Relaxed structures from a DFT study of a free-standing 1.17 nm thick (110) film of Nb (Im-3m); 5 atomic layers, with 6.4 F atoms/nm² adsorbed in an ordered layer on the top face

They can include metastable forms, forms that only their symmetry keeps from distorting, and reference structures, such as a clean host or a free molecule. Many lattices were held, and may come from another functional.

A film (1 F and 10 Nb atoms), relaxed in PBEsol:
11
Lattice="1.9167 2.7106 0 -3.8334 2.7107 0 0 0 24.4" pbc="T T F"
Nb -3.821 2.717 7.676
Nb -0.946 2.717 7.68
Nb -1.905 1.361 9.861
Nb -2.863 4.072 9.862
Nb -3.823 2.716 12.157
Nb -0.949 2.716 12.181
Nb -1.908 1.358 14.443
Nb -2.866 4.07 14.434
Nb -0.953 2.713 16.555
Nb -3.827 2.709 16.864
F 1.874 2.695 18.778

A film (1 F and 10 Nb atoms), relaxed in PBEsol:
11
Lattice="1.9167 2.7106 0 -3.8334 2.7106 0 0 0 24.4" pbc="T T F"
Nb -3.752 2.668 7.729
Nb -0.886 2.675 7.729
Nb -1.828 1.326 9.922
Nb -2.786 4.037 9.915
Nb -3.719 2.685 12.223
Nb -0.857 2.694 12.213
Nb -1.807 1.347 14.498
Nb -2.748 4.045 14.507
Nb -3.687 2.682 16.689
Nb -0.887 2.735 16.782
F -1.188 0.917 18.148

A film (1 F and 10 Nb atoms), relaxed in r2SCAN:
11
Lattice="1.9167 2.7107 0 -3.8334 2.7106 0 0 0 24.4" pbc="T T F"
Nb -3.782 2.678 7.562
Nb -0.914 2.683 7.556
Nb -1.869 1.325 9.793
Nb -2.826 4.035 9.804
Nb -3.782 2.678 12.145
Nb -0.921 2.688 12.159
Nb -1.888 1.339 14.499
Nb -2.828 4.036 14.49
Nb -0.948 2.707 16.72
Nb -3.749 2.655 16.822
F 0.389 1.762 18.207
